Calculations on interstitial O in wurtzite ZnO (space group P63mc) (charge +1, spin 1/2, about C1 symmetry, nucleus: Zn with 4 O at 1.91 to 2.07 Å, 2.07 Å from the atom with the most spin, mean of 2 alike) with PBEsol on HSE06 geometries (remark: the isotropic part lacks core polarization) yield an isotropic hyperfine coupling constant of ⁶⁷Zn of -5.98 MHz and an axial component (A∥ − A_iso)/2 of the ⁶⁷Zn hyperfine tensor of 1.83 MHz.

Calculations on Au on Ga's site in InGaZnO4 (space group P2/m) (Ga and Zn ordered in rows, charge +1, spin 1/2, about Cs symmetry, nucleus: Zn with 4 O at 1.95 to 2.00 Å, 2.0 Å from the atom with the most spin, mean of 2 alike) with PBEsol on HSE06 geometries (remark: the isotropic part lacks core polarization) yield an isotropic hyperfine coupling constant of ⁶⁷Zn of -9.10 MHz and an axial component (A∥ − A_iso)/2 of the ⁶⁷Zn hyperfine tensor of 2.72 MHz.